bimolecular gas-phase exchange GaHF2 + SiH4 → GaH2F + SiH3F; transition-state theory with Eckart tunneling on r2SCAN-D4//ωB97X-D3(BJ) (remark: not checked against measurements); log10(k_∞/cm³ molecule⁻¹ s⁻¹) at 100 °C -15.3; log10(k_∞/cm³ molecule⁻¹ s⁻¹) at 200 °C -14.8; log10(k_∞/cm³ molecule⁻¹ s⁻¹) at 300 °C -14.4; log10(k_∞/cm³ molecule⁻¹ s⁻¹) at 400 °C -14.1
homogeneous gas-phase protolytic reaction between GeCl4 and CH3CH2OH producing GeCl3OCH2CH3 and HCl; transition-state theory with Eckart tunneling on PW6B95-D3(BJ)//ωB97X-D3(BJ) (remark: the same calculation in ωB97M-V missed its lab check on rates); log10(k_∞/cm³ molecule⁻¹ s⁻¹) at 100 °C -23.9; log10(k_∞/cm³ molecule⁻¹ s⁻¹) at 200 °C -22.0; log10(k_∞/cm³ molecule⁻¹ s⁻¹) at 300 °C -20.7; log10(k_∞/cm³ molecule⁻¹ s⁻¹) at 400 °C -19.7